Calculated properties

A surface Hf atom (bonded to H and 6 O; 1.1 Å below the adsorbate-free surface's top heavy atom) beside reacted trisilylamine (split into H8NSi3 (on Hf and O) and H (on Hf)) on clean (001)-oriented monoclinic HfO₂ surface (at a coverage of 0.95/nm²) was studied in PBEsol ΔSCF on r2SCAN+rVV10 geometries (remark: its lab check passed, but had no case like this; the surface is metastable, as it has a lower form; its calibration, in a metal, may not carry over; other products may be lower; less sure for a transition metal in a compound), where its Hf 4f7/2 BE (vs. E_vac of the adsorbate-free surface, one-point calibration to experiment) equals 21.75 eV.